Computed values

With r²SCAN, we obtain for a Ni3Co(100) slab [Imm2, no. 44] (4.9 Å film) a magnetization M of 1.10 Bohr magnetons per atom.

With PBEsol, we obtain for Au replacing Pd (Au_Pd) (site 1 of 2) in D024 Pd3Ti [P63/mmc, no. 194] (2.78% Au) a density of electronic states g(E) within roughly 0.4 eV on either side of the Fermi level of 0.541 states/eV per atom.

Calculations on the (11-20) surface of IrB [P-6m2] (7.5 Å film) with r²SCAN+SOC yield a WF of 5.40 eV.

Calculations on a neutral Tl antisite on the Pd site (Tl_Pd) in PdTlF3 [Pm-3m, no. 221] (40-atom cell, from the pure elements) with WC (remark: doubtful: it includes the strain energy of another functional's geometry) yield a formation enthalpy of -1.49 eV.

Calculations on a sheet of beta-TeI [C2/m] (2 layers) with HISS yield a conduction band minimum below the vacuum level of 4.82 eV.

Calculations on Ba substituting for Sr (site 3 of 3) in SrSiO3 [P-1] (1 in 6) with r²SCAN yield an a of 6.939 Å, a lattice constant b of 6.941 Å, a unit-cell edge length c of 9.782 Å, a mean dopant–neighbour distance over the 6 closest atoms of 2.787 Å and an atomic volume change ΔΩ/Ω_0 of 0.953 %.

With PBEsol, we obtain for N replacing O (N_O) (site 14 of 15) in Magnéli phase Ti8O15 (1 in 30) (remark: doubtful) a substitution energy of 2.96 eV.

Calculations on a MgCa2O3(11-20) slab [P-3m1, no. 164] (4.9 Å film) with r²SCAN+D3(BJ) yield a conduction band minimum below the vacuum level of 1.64 eV.

With r²SCAN+SOC, we obtain for a SnBa3N(11-20) slab [P63/mmc, no. 194] (11.3 Å film) a WF of 2.24 eV.

With r²SCAN, we obtain for a neutral Al-site vacancy (V_Al) (site 6 of 9) in Al3NiPt [P3m1, no. 156] (45-atom cell) a density of electronic states g(E) within roughly 0.4 eV on either side of the Fermi level of 0.266 states/eV per atom.

Calculations on HfNbInC [P-3m1] with r²SCAN yield a density of electronic states g(E) within roughly 0.4 eV on either side of the Fermi level of 0.324 states/eV per atom.

Calculations on MoCr3Nb2 [R-3m, no. 166] with HSE12s yield a calculated VBM–CBM gap of 0.00 eV.

Calculations on Si replacing Ge (Si_Ge) (site 4 of 4) in Sn5Ge7 [P2, no. 3] (1 in 14) with optB88-vdW yield a density of electronic states g(E) within roughly 0.4 eV on either side of the Fermi level of 0.083 states/eV per atom.

With r²SCAN, we obtain for an YSr4Te5(110) slab [I4/m, no. 87] (14.5 Å film) a WF of 2.03 eV.

Calculations on a NaCl-type DyS(110) slab (3.9 Å film) with PBEsol (remark: not the ground state) yield a WF of 2.55 eV.

With r²SCAN, we obtain for Se replacing O (Se_O) (site 6 of 8) in GaV3O8 [P1, no. 1] (1 in 24) an a of 3.691 Å, a lattice constant b of 6.275 Å, a unit-cell edge length c of 6.751 Å, a mean dopant–neighbour distance over the 3 closest atoms of 2.398 Å and an atomic volume change ΔΩ/Ω_0 of 6.032 %.

Calculations on a neutral H-site vacancy (V_H) in CoC6N6H3 [P-31m, no. 162] (32-atom cell) with HSE06 (remark: doubtful: differences from other cells or methods may come from unequal k-meshes, smearings or other settings) yield a maximum site-projected spin moment of 0.141 μ_B.

Calculations on AlAg2 [P2/m, no. 10] with PBEsol yield a density of electronic states g(E) within roughly 0.4 eV on either side of the Fermi level of 0.238 states/eV per atom.

Calculations on a Zn2PdBa(110) slab [Cmcm, no. 63] (11.8 Å film) with PBEsol yield a density of electronic states g(E) within roughly 0.2 eV on either side of the Fermi level of 0.493 states/eV per atom.

With r²SCAN, we obtain for In2PSb [P3m1, no. 156] a density of electronic states g(E) within roughly 0.4 eV on either side of the Fermi level of 0.051 states/eV per atom.

With PBEsol, we obtain for a triclinic WCuO4(100) slab (9.3 Å film) (remark: not the ground state; doubtful) a WF of 5.38 eV.

With PBEsol, we obtain for a Nb2TiSi6(001) slab [C222, no. 21] (6.6 Å film) a WF of 4.03 eV.

With r²SCAN, we obtain for Pt2IrCoSi2 [P-4m2, no. 115] a calculated density of 14.05 g/cm3, an avg. NN distance r_NN of 2.327 Å, an average bond length from Co to its 12 closest atoms of 2.631 Å and an average bond length from Ir to its 12 closest atoms of 2.631 Å.

Calculations on Al4Mo3Nb [I4mm, no. 107] with PBEsol yield an aggregate compressional wave velocity V_P of 6.478 km s⁻¹, a v_t (polycrystal) of 3.518 km s⁻¹ and an elastic Debye temperature θ_D of 468.6 K.